HgZnSSe (#160), neutral V(S), 28-atom cell
functional: GGA-PBE
average outward displacement of the defect's nearest neighbors: -0.328 Å
largest host-atom relaxation distance: 0.651 Å

AgCuAs2S2 (#31), neutral Cu(S) (next to 3 Ag and 1 As), 24-atom cell
functional: GGA-PBE
average outward displacement of the defect's nearest neighbors: -0.104 Å
largest host-atom relaxation distance: 0.595 Å

Ta5NbN6 (#174), neutral V(Ta) (site 2 of 4), 36-atom cell
functional: GGA-PBEsol
average outward displacement of the defect's nearest neighbors: 0.064 Å
largest host-atom relaxation distance: 0.093 Å

WMo3Te8 (P-6m2), neutral Te vacancy (site 2 of 4), 36-atom cell
functional: rev-vdW-DF2
average outward displacement of the defect's nearest neighbors: 0.481 Å
largest host-atom relaxation distance: 1.758 Å